With MACE-MPA-0 (machine-learned potential), we obtain for Ti3Ni2Ag3 in P-62m, No. 189 a c44 of 31.58 GPa, a polycrystalline Poisson's ratio ν (Hill average) of 0.350, a v_L (polycrystal) of 4.589 km/s, an aggregate shear-wave velocity V_S of 2.202 km/s and a Debye temperature derived from elastic moduli of 295.1 K.
Calculations on ordered GaP0.6Sb0.4 in R3m, No. 160 with GGA-PBEsol yield a c44 of 34.76 GPa, a polycrystalline Poisson's ratio ν (Hill average) of 0.261, a hardness (Vickers, empirical estimate) of 5.711 GPa, a v_L (polycrystal) of 4.893 km/s, an aggregate shear-wave velocity V_S of 2.785 km/s and a Debye temperature derived from elastic moduli of 322.6 K.
With MACE-MPA-0 (machine-learned potential), we obtain for FePd2Cu in P4/mmm a c44 of 90.68 GPa, a polycrystalline Poisson's ratio ν (Hill average) of 0.335, a v_L (polycrystal) of 4.897 km/s, an aggregate shear-wave velocity V_S of 2.440 km/s and a Debye temperature derived from elastic moduli of 339.0 K.
With PET-MAD-S 1.6 (machine-learned potential), we obtain for CsLaTeSe in R3m, No. 160 a c44 of 15.77 GPa, a polycrystalline Poisson's ratio ν (Hill average) of 0.258, a v_L (polycrystal) of 3.168 km/s, an aggregate shear-wave velocity V_S of 1.809 km/s and a Debye temperature derived from elastic moduli of 175.5 K.